First-principles data

ScInTe3 [Cmc21] by r²SCAN+rVV10 and r²SCAN → position of the strongest Raman peak 119 cm^-1, percent area of the most intense Raman band 35, Raman efficiency of the strongest peak 10000 ×10⁻⁹ per cm per sr, sum of the scattering efficiencies of all Raman lines 30000 ×10⁻⁹ per cm per sr, average ion-clamped dielectric constant 9.65
barium magnesium phosphide (Ba2MgP2) [Cmc2_1, orthorhombic] by r²SCAN+rVV10 → heat of formation -1.21 eV atom⁻¹
Mg2Ga2Se3S2 [P-3m1, trigonal], at 600 K by r²SCAN+rVV10 → lattice thermal conductivity 3.8 W/m-K, lattice contribution to thermal conductivity in the isotopically pure limit 3.9 W/m-K, lattice thermal conductivity of a polycrystal with 100 nm grains 2.9 W/m-K, phononic thermal diffusivity 2.1 mm²/s, volumetric heat capacity at constant volume 1.84 MJ/(m³ K), heat-capacity-weighted anharmonic linewidth-to-frequency ratio in percent 4.2
ordered ZnGe0.5Si0.5N2 [I-42m, tetragonal] by r2SCAN meta-GGA → elastic modulus c11 297 GPa, elastic modulus c12 175 GPa, elastic modulus c13 151 GPa, elastic modulus c33 311 GPa, elastic modulus c44 146 GPa, elastic modulus c66 183 GPa
Cs2HfI6 [Fm-3m], holes by HSE06+SOC → 900 K Seebeck coefficient when doped to 1e+18 carriers per cubic centimeter 767 uV/K, 900 K Seebeck coefficient when doped to 1e+19 carriers per cubic centimeter 569 uV/K, 900 K Seebeck coefficient when doped to 1e+20 carriers per cubic centimeter 372 uV/K, 900 K Seebeck coefficient when doped to 1e+21 carriers per cubic centimeter 182 uV/K
Cu3POSe3 [Cm, monoclinic] by r²SCAN+SOC (remark: The undoped crystal's own electrons and holes change the coefficient by 10 μV/K or more up to 10¹⁸ per cm³ at 600 K and up to 10¹⁹ at 900 K, and the second set's often at heavier doping and lower temperature too. Those values, of which some even have their sign reversed, hang on the gap, and on giving electrons and holes the same relaxation time. r2SCAN usually makes a gap too narrow. HSE06 gives these bands a gap of 1.28 eV) → electrical conductivity divided by relaxation time (undoped, third-best conducting axis, 300 K) 5e-05 ×10¹⁸ per Ω m s, electrical conductivity divided by relaxation time (undoped, third-best conducting axis, 600 K) 0.015 ×10¹⁸ per Ω m s, electrical conductivity divided by relaxation time (undoped, third-best conducting axis, 900 K) 0.13 ×10¹⁸ per Ω m s
ZrNCl (zirconium chloronitride) [R-3m, rhombohedral] by r²SCAN+rVV10 → averaged Zr self-IFC 318 N/m, averaged N self-IFC 270 N/m, averaged Cl self-IFC 82 N/m
CuMg2(AsO4)2 [P-1, triclinic] by r2SCAN meta-GGA → one-dimensional r.m.s. amplitude of vibration of copper atoms at 0 K 0.042 Å, one-dimensional r.m.s. amplitude of vibration of magnesium atoms at 0 K 0.052 Å, one-dimensional r.m.s. amplitude of vibration of arsenic atoms at 0 K 0.035 Å, one-dimensional r.m.s. amplitude of vibration of oxygen atoms at 0 K 0.058 Å